First-principles data

* Bi3FeO7 in #4: r2SCAN+U (remark: without scattering by spins) lattice thermal conductivity along a at 300 K by the Boltzmann equation in r2SCAN+U 1.93 W/(m K), lattice thermal conductivity along b at 300 K by the Boltzmann equation in r2SCAN+U 2.17 W/(m K), lattice thermal conductivity along c at 300 K by the Boltzmann equation in r2SCAN+U 1.60 W/(m K), lattice thermal conductivity in its best direction at 300 K by the Boltzmann equation in r2SCAN+U 2.17 W/(m K), mean lattice thermal conductivity with one isotope of each element at 300 K by the Boltzmann equation in r2SCAN+U 1.90 W/(m K)
* CuPt-ordered Ga0.5Al0.5As: AMSET without the carriers' screening of phonons (r2SCAN's bands fitted to HSE06's, with spin-orbit coupling) share of polar phonons in the pure crystal's scattering of holes at 600 K 89 %, ratio of the best axis's peak power factor with holes at 600 K by AMSET to the worst axis's at that doping 1.1, peak power factor with holes at 600 K by AMSET along the best axis 31.5 μW/(cm K²), conductivity with 10¹⁹ holes per cm³ at 600 K by AMSET 94 S/cm, mobility with 10¹⁹ holes per cm³ at 600 K by AMSET 59 cm²/(V s)
* Mg2ZnN2 in I4/mmm: r2SCAN meta-GGA electronic permittivity by r2SCAN 6.22
* PdS2 in C2/c: r2SCAN meta-GGA shear modulus 37 GPa, Young's modulus 91 GPa
* Tl3SiTe3 in #2: Boltzmann equation in r2SCAN mean width of the phonons, as a share of their frequency, at 300 K by the Boltzmann equation in r2SCAN 10.20 %
* Ta2Ni3S8 in Pbam: HSE06 hybrid DFT calculated band gap 1.1 eV
* Ca2Pt7InP3 in I-4m2: phonons alone in r2SCAN, at 300 K mean free path of electrons at 300 K in r2SCAN 4.6 nm
* MgTeO4 in #13, (010) face: r2SCAN meta-GGA ionization potential 7.6 eV
* Bi3ScMo2O12 in C2/c: r2SCAN meta-GGA volume 14 Å³ per atom
* AgCuCdSiTe4 in #82, temperature: 600, bands: hse06, carriers: electrons, doping: 19: AMSET without the carriers' screening of phonons (r2SCAN's bands fitted to HSE06's, with spin-orbit coupling) rate at which polar phonons scatter electrons in the pure crystal at 600 K 34.1 per ps, Seebeck coefficient with 10¹⁹ electrons per cm³ at 600 K by AMSET -201 μV/K
* grossite (CaAl4O7), temperature: 300: Boltzmann equation in PET-MAD, on a structure that the potential relaxed and DFT didn't mean lattice thermal conductivity at 300 K by the Boltzmann equation in a learned potential 8.46 W/(m K), lattice thermal conductivity in its best direction at 300 K by the Boltzmann equation in a learned potential 11.32 W/(m K), lattice thermal conductivity in its worst direction at 300 K by the Boltzmann equation in a learned potential 5.93 W/(m K), ratio of the best direction's lattice thermal conductivity to the worst's at 300 K by the Boltzmann equation in a learned potential 1.91, mean lattice thermal conductivity with one isotope of each element at 300 K by the Boltzmann equation in a learned potential 8.49 W/(m K), mean width of the phonons, as a share of their frequency, at 300 K by the Boltzmann equation in a learned potential 1.28 %
* Sr2Cu2O5 in #55: r2SCAN meta-GGA volume 12 Å³ per atom
* double perovskite Ca2AlNbO6: HSE06 hybrid DFT volume 11 Å³ per atom
* ordered BeTe0.75Se0.25 in #215, temperature: 300, bands: hse06, carriers: electrons, doping: 19: strained cells' stresses (r2SCAN+rVV10) longitudinal modulus, as AMSET was given it 126 GPa
* Sn3Se4 in #166: r2SCAN+rVV10 bulk modulus 39 GPa
* TbCdSn in #194, (10-14) face: r2SCAN meta-GGA work function 4.1 eV
* SmTiO3Cl in #12: HSE06 hybrid DFT density 5.02 g/cm³, energy above competing phases -15 meV/atom
* Ba2P7Cl in #11, (001) face: r2SCAN meta-GGA surface energy 0.2 J/m²
* La3ScO6 in #148: r2SCAN+rVV10 energy of formation -3.8 eV per atom
* ZnAlON in #29: r2SCAN+rVV10 density 4.64 g/cm³, energy above competing phases 9 meV/atom, cohesive energy 4.99 eV/atom
* orthorhombic GeSe: vdW-DF-cx density 5.61 g/cm³, energy above competing phases 7 meV/atom [experiment: density 5.52 g/cm³ (orthorhombic)]
* V4C3 in Cmmm: DFT (PBEsol) resistivity at 300 K of a square wire 8 nm wide 23.2 μΩ cm
* Y3SnC in Pm-3m: r2SCAN, Reuss's bound at 300 K Reuss bulk modulus at 300 K by r2SCAN 83.7 GPa
* TmZnGe in #194: r2SCAN meta-GGA resistivity at 300 K 27 μΩ cm